First-principles data

## amorphous InGaZnO4 of low density (4.75 g/cm³), Ga atom (bonded to 4 O; 3.82 Å from the defect) at an O vacancy holding one H (charge -1; as H on metal; the missing O was bonded to 1 In, 1 Ga and 2 Zn; nearest metals Zn at 1.7 Å, Ga at 2.0 Å, Zn at 2.3 Å, In at 2.5 Å and Zn at 3.2 Å)
r2SCAN results
remark: not checked against measurements; a learned potential made the glass; it may ionize in a larger cell; metals trap two of the electrons, and in HSE06 such forms are almost never as stable as charge +1; without the cell's charged background, about 0.2 eV higher per unit of positive charge; with the core hole its sign may differ
Ga 1s XPS binding energy shift (initial-state approximation) referenced to the mean of all Ga sites in the defect-free film: 0.06 eV
Ga 1s BE shift (initial state only, same atom, defective minus pristine): 0.01 eV